1. GaClBr2 (P1): HSE06+D3(BJ) E$_{f}$ -1.1 eV per atom